monoclinic Na₃Ca₂NbS₆ (C2/m) by r2SCAN → ΔEf -1.67 eV per atom